Computed values

Crystal; Symmetry; System; Theory; Remark; Result
Bi2InSbSe6; -; sheet; PBE+D4; doubtful; E_vac − E_CBM 4.85 eV
trigonal ordered Si1.5Ge0.5C; P3m1, #156; at 6 GPa; MS2; doubtful: the average over energy may be far from the value at the Fermi level itself, and can even change the other way; DOS within ~0.4 eV of E_F 0.195 states/eV per atom